{"formula": "BeO", "sg": "P63/m", "xc": "r2SCAN shifted to the HSE06 gap", "lowest photon energy with direct absorption coefficient α_dir ≥ 1 μm⁻¹ [eV]": 8.40, "calculated absorption onset relative to the band gap [eV]": 0.09, "lowest photon energy with direct absorption coefficient α_dir ≥ 10 μm⁻¹ [eV]": 8.79, "direct contribution to the absorption coefficient at 589 nm [per μm]": 0.00, "maximum theoretical PV efficiency for a 0.5-micrometer-thick absorber (direct absorption only) [%]": 0.0}
{"formula": "VFe5Al2", "sg": "I4/mmm", "xc": "r2SCAN", "absorptive part of the interband relative permittivity at 3 eV": 19, "absorptive part of the interband relative permittivity at 5 eV": 6.7}
{"formula": "Sr2NiPt4Ge3", "sg": "P-4m2", "xc": "r2SCAN", "magnitude of ms(Ni) with SOC [μB]": 0.67}
{"formula": "Rb2CoPdCl6", "sg": "R-3m", "xc": "r2SCAN+U", "effective density of states at the valence band edge at 300 K [cm^-3]": 2.5e+20, "spacing between the uppermost valence band and the next one of like spin [eV]": 0.00, "E_VBM − E_VBM(opposite spin) [eV]": 0.43}
{"formula": "C8H7IO2Ru", "sg": "P-1", "xc": "r2SCAN+rVV10", "mean Bader charge on ruthenium atoms [e]": 0.81, "mean Bader charge on hydrogen atoms [e]": 0.09, "mean Bader charge on carbon atoms [e]": 0.17, "mean Bader charge on oxygen atoms [e]": -1.20, "mean Bader charge on iodine atoms [e]": -0.41}
{"formula": "C12H16B2CaO6", "sg": "P-1", "xc": "r2SCAN+rVV10", "oxygen 2p occupation number per atom": 5.0, "barycentre of the filled part of the O 2p band referenced to the valence band edge Ev [eV]": -3.77}
{"formula": "Rb3Hg2Cl2F5", "sg": "I4/mmm", "xc": "r2SCAN", "Hg–F nearest-neighbor distance [Å]": 2.23, "Hg–Cl nearest-neighbor distance [Å]": 2.52, "Rb–F nearest-neighbor distance [Å]": 3.01}
{"formula": "Mg3ZrRh4", "sg": "R-3m", "xc": "r2SCAN", "Drude plasma frequency [eV]": 5.04, "vF,rms [×10⁵ m/s]": 6.03, "figure of merit ρ0λ [×10⁻¹⁶ Ω m²]": 12.1, "lowest plasma frequency ωp [eV]": 4.77, "largest intraband plasma frequency [eV]": 5.17, "product of resistivity and electron mean free path along the most favourable axis [×10⁻¹⁶ Ω m²]": 11.7}
{"formula": "EuSn3", "sg": "Pm-3m", "xc": "r2SCAN", "shear modulus G [GPa]": 30.6, "Young's modulus E [GPa]": 76.5, "Poisson's ratio ν": 0.25, "volumetric mass density [g/cm3]": 7.84, "K [GPa]": 51.0, "universal anisotropic index": 0.11}
{"formula": "Ti3Ni2Zn3", "sg": "P-62m", "xc": "r2SCAN", "reflectivity (450 nm) [%]": 52, "reflectivity (550 nm) [%]": 58, "reflectivity (633 nm) [%]": 58, "reflectivity (650 nm) [%]": 59}
{"formula": "C6H3FeN2O5", "sg": "C2/c", "xc": "r2SCAN+rVV10", "K/μ": 2.40, "longitudinal sound velocity [km s⁻¹]": 4.58, "transverse sound velocity [km s⁻¹]": 2.37, "average sound velocity [km s⁻¹]": 2.65, "TD [K]": 366, "amorphous limit of the lattice thermal conductivity [W/(m K)]": 1.1}
{"formula": "RbKPtSe2", "sg": "Imm2", "xc": "r2SCAN+rVV10", "mean Bader charge on rubidium atoms [e]": 0.77, "mean Bader charge on potassium atoms [e]": 0.80, "mean Bader charge on platinum atoms [e]": -0.16, "mean Bader charge on selenium atoms [e]": -0.71}
{"formula": "SnSi2O6", "sg": "C2/c", "xc": "r2SCAN", "r2SCAN gap without SOC [eV]": 4.11}
{"formula": "NaIrAs", "sg": "P4/nmm", "xc": "r2SCAN", "Drude plasma frequency [eV]": 3.57, "vF,rms [×10⁵ m/s]": 3.69, "figure of merit ρ0λ [×10⁻¹⁶ Ω m²]": 15.7, "lowest plasma frequency ωp [eV]": 2.86, "largest intraband plasma frequency [eV]": 3.87, "product of resistivity and electron mean free path along the most favourable axis [×10⁻¹⁶ Ω m²]": 13.9}
{"formula": "La3Fe2Cu2Si4", "sg": "Immm", "xc": "r2SCAN", "average on-site plus induced spin moment μs per Fe [μB]": 2.5}
{"formula": "C16H13N3O", "sg": "Pc", "xc": "r2SCAN+rVV10", "nitrogen 2p occupation number per atom": 3.7, "barycentre of the filled part of the N 2p band referenced to the valence band edge Ev [eV]": -5.09}
{"formula": "Cs2TlSc3F12", "sg": "R-3m", "xc": "r2SCAN", "in-plane electron effective mass m*ab [mₑ]": 3.7}
{"formula": "Sr4As2N", "sg": "I4/mmm", "xc": "r2SCAN+rVV10", "average volume per atom [Å³ per atom]": 27.8}
{"formula": "MgRhCu4", "sg": "F-43m", "xc": "r2SCAN", "absorptive part of the interband relative permittivity at 0.5 eV": 76, "absorptive part of the interband relative permittivity at 0.75 eV": 46, "absorptive part of the interband relative permittivity at 1 eV": 43, "absorptive part of the interband relative permittivity at 1.25 eV": 39, "absorptive part of the interband relative permittivity at 1.5 eV": 35, "absorptive part of the interband relative permittivity at 2 eV": 29}
{"formula": "Sr3HfV2O9", "sg": "C2", "xc": "r2SCAN+U", "net magnetization [Bohr magnetons per atom]": 0.00}
{"formula": "La6NiRhIn2", "sg": "P-1", "xc": "r2SCAN", "DOS at the Fermi level [per eV per atom]": 0.78}
{"formula": "UIr3", "sg": "Pm-3m", "xc": "r2SCAN", "Drude plasma frequency [eV]": 4.48, "vF,rms [×10⁵ m/s]": 3.67, "figure of merit ρ0λ [×10⁻¹⁶ Ω m²]": 10.1, "spin polarization P of the electric current [%]": -10}
{"formula": "Ca2InSbO6", "sg": "C2/m", "xc": "r2SCAN", "mean Bader atomic volume of calcium [Å^3]": 12.1, "mean Bader atomic volume of indium [Å^3]": 11.2, "mean Bader atomic volume of antimony [Å^3]": 8.7, "mean Bader atomic volume of oxygen [Å^3]": 13.7}
{"formula": "SrMgZn17", "sg": "R3m", "xc": "r2SCAN", "magnitude of the Mg quadrupole coupling constant [MHz]": 0.847, "highest nuclear quadrupole resonance frequency of magnesium [MHz]": 0.254}
{"formula": "Mg3FeO4", "sg": "C2/m", "xc": "r2SCAN+U", "calculated band-gap energy [eV]": 3.14}
{"formula": "Mn23B3C3", "sg": "R3m", "xc": "r2SCAN", "Mn 3d contribution to N(EF) in states per eV per Mn atom": 0.63, "B 2p contribution to N(EF) in states per eV per B atom": 0.11, "C 2p contribution to N(EF) in states per eV per C atom": 0.093}
{"formula": "CrFeZn2", "sg": "P4mm", "xc": "r2SCAN", "average volume per atom [Å³ per atom]": 13.4}
{"formula": "Mg8Ga3Sn2", "sg": "Cmmm", "xc": "r2SCAN", "gallium 4s occupation number per atom": 1.6, "EF-referenced center of mass of the occupied Ga 4s partial DOS [eV]": -5.91, "gallium 4p occupation number per atom": 3.2, "EF-referenced center of mass of the occupied Ga 4p partial DOS [eV]": -2.31, "tin 5s occupation number per atom": 1.7, "EF-referenced center of mass of the occupied Sn 5s partial DOS [eV]": -7.56}
{"formula": "Ra3PoSe2", "sg": "P-3m1", "xc": "r2SCAN+rVV10", "calculated band-gap energy [eV]": 1.95}
{"formula": "Cu3Ge", "sg": "P63/mmc", "xc": "r2SCAN", "average volume per atom [Å³ per atom]": 12.4}
{"formula": "YAuOSe", "sg": "Cmme", "xc": "r2SCAN", "bulk modulus [GPa]": 90}
{"formula": "MnIr2Al4", "sg": "R-3m", "xc": "r2SCAN", "Mn magnetic moment [μB]": 3.51, "Ir magnetic moment [μB]": 0.03}